DFT results

Cd2ZnSeTe2 in P3m1 | PET-OMAD-S (machine-learned potential) | softest optical mode frequency at q = 0 (negative if unstable) 29.77 cm-1
Be2Cd4SeTe5 in Pmm2 | DFT (PBEsol) | softest optical mode frequency at q = 0 (negative if unstable) 24.96 cm-1
In1 N2 Sc1 in #123 | MACE-MPA-0 (machine-learned potential) | softest optical mode frequency at q = 0 (negative if unstable) 145.5 cm-1
As1 Cu4 Sb1 in #99 | PET-OMAD-S (machine-learned potential) | softest optical mode frequency at q = 0 (negative if unstable) 71.80 cm-1
Ge1 Si1 in #51, -1.6% axial strain in the [001] direction | Tersoff (force field) | softest optical mode frequency at q = 0 (negative if unstable) 177.7 cm-1
Br1 La5 Pb3 in #193, fixed La<sub>5</sub>Pb<sub>3</sub>Cl cell | PET-OMat-S (machine-learned potential) | softest optical mode frequency at q = 0 (negative if unstable) 34.11 cm-1
As2STe2, sheet | DFT (PBE) | softest optical mode frequency at q = 0 (negative if unstable) -74.52 cm-1
Hf3P2S3 in P-62m | PET-OMat-S (machine-learned potential) | softest optical mode frequency at q = 0 (negative if unstable) 64.33 cm-1
sulphotsumoite (Bi<sub>3</sub>Te<sub>2</sub>S), (0001) biaxial strain, ε = -1.6% | PBE+D3(BJ) | softest optical mode frequency at q = 0 (negative if unstable) 18.82 cm-1
Ga4 Se3 Te1 in #156, (0001) biaxial strain, ε = -3% | PBE+D3(BJ) | softest optical mode frequency at q = 0 (negative if unstable) 18.58 cm-1
Ca3PSb in Pmm2, -2.25% biaxial strain in the (010) plane | DFT (PBE) | softest optical mode frequency at q = 0 (negative if unstable) 56.87 cm-1
1T-hafnium(IV) selenide in #164, -1% axial strain in the [11-20] direction | rev-vdW-DF2 | softest optical mode frequency at q = 0 (negative if unstable) 98.21 cm-1
Cd3 Se2 Te1 in #36, -2.4% axial strain in the [100] direction | DFT (PBEsol) | softest optical mode frequency at q = 0 (negative if unstable) 29.82 cm-1
Cd1 Hg1 Te3 Zn1 in #156 | Stillinger-Weber (force field) | softest optical mode frequency at q = 0 (negative if unstable) 35.12 cm-1
Nb1 W4 in #12 | PET-MAD-S 1.6 (machine-learned potential) | softest optical mode frequency at q = 0 (negative if unstable) 117.2 cm-1
Ca1 O6 Pb1 Zr2 in #123 | SevenNet-l3i5 (machine-learned potential) | softest optical mode frequency at q = 0 (negative if unstable) -160.1 cm-1
NaCl-type indium monoantimonide, (001) biaxial strain, ε<sub>∥</sub> = +1.5%, ε<sub>⊥</sub> = 0 | DFT (r2SCAN) | softest optical mode frequency at q = 0 (negative if unstable) 83.66 cm-1
cubic strontium difluoride in #225, (110) biaxial strain, ε = +2% | PET-OMat-S (machine-learned potential) | softest optical mode frequency at q = 0 (negative if unstable) 174.6 cm-1
Ba2 O6 Ti1 Zr1 in #123, (100) biaxial strain, ε = +0.5% | rigid-ion Morse (force field) | softest optical mode frequency at q = 0 (negative if unstable) 102.8 cm-1
diantimony trisulfide in #166, (0001) biaxial strain, ε = -2.4% | PBE+D3(BJ) | softest optical mode frequency at q = 0 (negative if unstable) 58.65 cm-1
gallium monoarsenide, (001) biaxial strain, ε<sub>∥</sub> = -3%, ε<sub>⊥</sub> = 0 | DFT (PBEsol) | softest optical mode frequency at q = 0 (negative if unstable) 286.3 cm-1
As1 Ga4 P3 in #38 | DFT (r2SCAN) | softest optical mode frequency at q = 0 (negative if unstable) 72.79 cm-1 | mean electronic dielectric constant ε<sub>∞</sub> 9.819 | static refractive index n(0) averaged over directions 3.134
Ge4 Ni3 Pd1 in #6 | SevenNet-0 (machine-learned potential) | softest optical mode frequency at q = 0 (negative if unstable) 64.27 cm-1
Ge1 O4 Si1 in #14 | DFT (PBE) | softest optical mode frequency at q = 0 (negative if unstable) 190.9 cm-1 | mean electronic dielectric constant ε<sub>∞</sub> 3.934 | static refractive index n(0) averaged over directions 1.983